formula & space group & theory & heat of formation [eV per atom] \\
\hline
Al$_5$Re$_3$Sm$_4$ & C222$_1$ & GGA-PBEsol & -0.3 \\
NaCs$_2$ & P6$_3$/mmc & r2SCAN+rVV10 & 0.1 \\
Ba3Ga2O6 & I4/mmm & r²SCAN & -2.5 \\
Mg$_{16}$BiSi$_7$O$_{31}$F & Cm & r2SCAN0 & -2.9 \\
Hg$_2$Ru$_6$Ta$_{11}$ & P4/nmm & GGA-PBEsol & -0.2 \\
α-lithium magnesium nitride & F$\bar{4}$3m & HSE & -0.7 \\
NaGaOS & Cmcm & r2SCAN+rVV10 & -1.6 \\
NaCu3Sn2O6 & C2/m & HSEsol & -1.3 \\
Be$_5$Hg$_2$Mg$_3$F$_{20}$ & Fddd & r²SCAN & -3.2 \\
CaGeB$_2$O$_6$ & R$\bar{3}$ & r²SCAN & -2.6 \\
Mg$_3$SbN & Pm$\bar{3}$m & r²SCAN & -0.8 \\
HfGa$_7$In$_9$MnCu$_{18}$O$_{36}$ & P3m1 & r²SCAN & -1.4 \\
KBa4Sr3Bi3Te3 & P21/m & r2SCAN+rVV10 & -1.4 \\
GaCd$_6$Mg$_{24}$CuS$_{32}$ & P$\bar{4}$3m & r2SCANh & -1.4 \\
Ag14Sb12O37 & R3 & r²SCAN & -1.1 \\
Cu$_3$Na$_2$RbP$_2$ & R$\bar{3}$m & r²SCAN & -0.4 \\